## Ta [Fm-3m]
PBEsol results
D(E) averaged from about 0.2 eV below to about 0.2 eV above EF: 1.197 states/eV per atom
average vF: 5.743 10⁵ m/s

## HfAu intermetallic [#221], using the HfCu cell parameters
PBEsol results
D(E) averaged from about 0.2 eV below to about 0.2 eV above EF: 1.008 states/eV per atom
average vF: 4.786 10⁵ m/s
single-crystal elastic constant C11: 295.6 GPa
single-crystal elastic constant C12: 311.9 GPa
single-crystal elastic constant C44: 84.96 GPa